First-principles data

Task: estimate the PBEsol ΔSCF on r²SCAN geometries result for a Hf atom (bonded to 5 O at 1.97 to 2.29 Å and 1 N at 2.75 Å; bonded to the added N; 2.7 Å into the monoclinic HfO2(001) from the electrode's outer plane) at interstitial N (0.4 Å outside the electrode's outer plane) in a stack of monoclinic-phase HfO2(001) capacitor with Ti3AlC(001) electrodes (remark: atoms' shifts narrowly missed their lab check; one small model of the interface; the stack's own moments are left out; without the defect, a final state screened by an electron from the metal, up to 1 eV under the poorly screened one; a final state screened by an electron from the metal, up to 1 eV under the poorly screened one; the frozen core made Hf's shifts 21% too large in test molecules).
Answer: core-level Hf 4f binding-energy shift (relative to the same atom without the defect) 0.26 eV, initial-state part of the Hf 4f shift (relative to the same atom without the defect) 0.13 eV and final-state (screening) part of the Hf 4f shift (relative to the same atom without the defect) 0.13 eV

Task: estimate the CCSD(T)//ωB97X-D3(BJ) result for the gas-phase dissociation SiMe2(SMe) → SiMe2 + SMe (remark: not checked against measurements).
Answer: bond dissociation energy at 0 K 2.66 eV

Task: estimate the HSE06 on r²SCAN+rVV10 geometries result for chromium substituting for aluminum at the 180-degree domain wall on (10-10) in wurtzite AlN (zigzag IDB* wall, defect charge q = 0, A_wall = 93 Å² per defect) (remark: not checked against measurements).
Answer: binding energy to the wall (positive if they attract) 0.241 eV and size of its energy difference between the two domains 0.000 eV

Q: What does GGA-PBEsol give for randomly placed Ti vacancies in TiSi2 (Cmcm) (12.1 per 100 lattice sites, or 36% of the Ti sites) (remark: a cell changed shape, which a film might not allow)?
A: The density of states at the Fermi level is 0.39 states/(eV atom).

Q: What does HSE06 on r²SCAN+rVV10 geometries give for polar orthorhombic (Pca21) ZrO2 with Sc on 3.12% of the cation sites and Ta on 3.12% of the cation sites (zero stress, single Zr30ScTaO64 SQS, homogeneous polarization switching via the tetragonal phase) (remark: not checked against measurements)?
A: The switching barrier is 41.7 meV per formula unit.

Q: What does transition-state theory with Eckart tunneling on r²SCAN-D4//ωB97X-D3(BJ) give for SiHCl3 + CH3OH → SiHCl2OCH3 + HCl (gas-phase protonolysis) (remark: the same calculation in ωB97M-V missed its lab check on rates)?
A: The log10 of the rate constant in cm³ molecule⁻¹ s⁻¹ (100 °C, high-pressure limit) is -20.5, the log10 of the rate constant in cm³ molecule⁻¹ s⁻¹ (200 °C, high-pressure limit) is -19.2, the log10 of the rate constant in cm³ molecule⁻¹ s⁻¹ (300 °C, high-pressure limit) is -18.3 and the log10 of the rate constant in cm³ molecule⁻¹ s⁻¹ (400 °C, high-pressure limit) is -17.7.

Task: estimate the RPBE on rescaled rev-vdW-DF2 geometries result for As in place of one Si atom 3.5 Å below the Ni-terminated δ-Ni2Si(100) surface (axes b < a < c) (remark: the same calculation in rev-vdW-DF2 missed its lab check on pure metals; the clean slab may be magnetic).
Answer: substitution energy (As taken from gaseous AsH3 minus 3/2 H2, Si returned to solid Si) 0.73 eV

Q: What does r²SCAN give for the Co atom at the [1-210]-axis symmetric tilt grain boundary on the (10-12) plane of hcp Ru (substituted for the most compressed Ru atom, one solute atom per 0.69 nm² of grain boundary) (remark: this method missed its lab check)?
A: The segregation energy from a substitutional site in bulk Ru (negative if bound) is -0.55 eV.

Q: What does r²SCAN+rVV10 give for H-terminated Si(111) (one H per top Si atom) with 7.8 H per nm² replaced by Cl (1.15 nm² supercell)?
A: The mean Bader charge (added Cl bonded to 1 Si) is -0.75 e and the mean Cl-Si bond length (added Cl bonded to 1 Si) is 2.062 Å.

Task: estimate the RPBE//rev-vdW-DF2 result for the reaction SiF* → F* + Si* on Ni/Si-terminated NiSi(111) (remark: the surface itself rearranges; only an estimate, as no saddle converged).
Answer: activation barrier from the adsorbed reactant 1.00 eV

Task: estimate the TASK on r²SCAN+rVV10 geometries result for a short-circuited W(110)/HfO2(001)/W(110) capacitor with a polar Pca2_1 film (abrupt single-domain model, 6 cation planes across the film, bcc W lattice-matched to the film by strain, cubic fluorite as the polarization reference) (remark: the same calculation in r2SCAN+rVV10 missed its lab check; the film is so thin that its interfaces distort its middle; includes any change in the interface's bonding).
Answer: change in the electron barrier on polarization switching (pointing away from the electrode minus toward it) -0.29 eV

Q: What does r²SCAN on rescaled PBEsol geometries give for a free-standing 1.25 nm diameter [100] nanowire of Pt (Fm-3m) (32 atoms per repeat)?
A: The density of states at the Fermi level is 2.26 states/(eV atom).